DFT results

CdZn$_{3}$SeS$_{2}$Te [No. 44] was studied in vdW-DF2 (remark: doubtful: it includes the strain energy of another functional's geometry), where its CdZn$_{3}$Se$_{3}$Te–CdZn$_{3}$S$_{3}$Te mixing energy (Imm2 endmembers as reference) equals 0.835 meV/atom.